r2SCAN+rVV10 with HSE06 band edges run on rhombohedral Sb₂TeSe₂ (R-3m, no. 166), V_Te defect (remark: further charges may be stable) finished: ε(0/2+) − Ev = 0.35 eV, Ec − ε(0/2+) = 0.38 eV
r2SCAN with HSE06 band edges run on monoclinic ordered Sr₀.₂₅Ca₀.₇₅HfO₃ (Pm, no. 6), Li_Ca defect, site 1b, x/a = 0.98, y/b = 0.5, z/c = 0.91 finished: acceptor ionization energy (-/0) = 1.01 eV, Ec − ε(-/0) = 5.06 eV
r2SCAN with HSE06 band edges run on wurtz-stannite Cu₂HgSiS₄, F_S defect, site 4b, x/a = 0.22, y/b = 0.84, z/c = 0.14 finished: ε(-/+) − Ev = 1.42 eV, Ec − ε(-/+) = 0.22 eV
r2SCAN+rVV10 with HSE06 band edges run on rhombohedral ordered MgTe₀.₂₅Se₀.₇₅ (R3m, no. 160), Tb_Mg defect, 3a site at (0, 0, 0.49) (remark: further charges may be stable; 4f levels left out) finished: ε(0/+) − Ev = 2.04 eV, donor ionization energy (0/+) = 0.42 eV
r2SCAN with HSE06 band edges run on rhombohedral Sr₂O(CN₂) (R-3m, no. 166), Hᵢ defect finished: ε(-/+) − Ev = 2.90 eV, Ec − ε(-/+) = 2.02 eV
HSE06 hybrid DFT run on ZB gallium monoarsenide, Si_Ga-Si_Ga pair (remark: at or just beyond a band edge in HSE06) finished: ε(+/2+) − Ev = 1.43 eV, Ec − ε(+/2+) = -0.08 eV
HSE06 hybrid DFT run on hexagonal CdSe (cadmium(II) selenide) (P6₃mc, no. 186), Y_Cd defect, 2a site at (0, 0, 0) finished: ε(0/+) − Ev = 1.54 eV, donor ionization energy (0/+) = 0.02 eV
r2SCAN with HSE06 band edges run on minrecordite (CaZn(CO₃)₂), N_O defect (remark: further charges may be stable) finished: acceptor ionization energy (-/0) = 2.88 eV, Ec − ε(-/0) = 3.30 eV